First-principles data

With SOGGA, we obtain for Cd5S2SeTe2 in #12 a density of states within about 0.2 eV of the Fermi energy of 0.172 states/eV per atom.

With DFT-PBEsol, we obtain for YLaAg in #63 a density of states within about 0.2 eV of the Fermi energy of 0.993 states/eV per atom, a shear modulus (VRH average) of 24.67 GPa, a VRH Young's modulus of 62.88 GPa, a Voigt-Reuss-Hill Poisson ratio ν_VRH of 0.274, a polycrystalline P-wave velocity of 3.388 km/s and an aggregate shear-wave velocity V_S of 1.889 km/s.

Calculations on NaFePb2O6 in R3 with DFT-PBEsol yield a density of states within about 0.2 eV of the Fermi energy of 0.415 states/eV per atom, a DOS spin polarization near E_F of -54.87 % and a largest on-site spin moment of 1.504 Bohr magnetons.

Calculations on CsSn4Bi3 in P4/mmm with HSE03 yield a density of states within about 0.2 eV of the Fermi energy of 0.382 states/eV per atom.

With DFT-HSE06, we obtain for Zr3SSeTe4 in P3m1 (-1% biaxial strain in the (0001) plane) a density of states within about 0.2 eV of the Fermi energy of 0.117 states/eV per atom.

Calculations on ZnPtMg2 in #194 with HISS yield a density of states within about 0.2 eV of the Fermi energy of 0.412 states/eV per atom.

With LDA (VWN), we obtain for Zr2Ge in I4/mcm a density of states within about 0.2 eV of the Fermi energy of 0.510 states/eV per atom.

Calculations on Sc4Ru3In in P4/mmm with DFT (LDA) yield a density of states within about 0.2 eV of the Fermi energy of 0.551 states/eV per atom.